Computed values

PdTa (P4/nmm, tetragonal), Sc dopant on a Ta site (ScTa), substituted fraction x = 1/16 | r2SCAN meta-GGA | ΔE_sub -0.86 eV
ZnGeO3 (Pnma), Ga substituting for Zn, 1 in 8 | r2SCAN meta-GGA (remark: doubtful) | ΔE_sub 1.26 eV
zinc-blende InP (F-43m), Pd substituting for In, 1 in 16 | MS-B86bl (remark: doubtful: the moment doesn't fit the electron count, so bands are partly filled on this k-mesh) | total spin magnetic moment of the cell 1.889 μ_B | max. atomic spin moment m_s 0.556 μ_B
Hf3VC2As2 (P3m1), neutral V-on-Hf antisite (site 2 of 3), 32-atom cell, from the pure elements | r2SCAN meta-GGA | defect formation energy 1.34 eV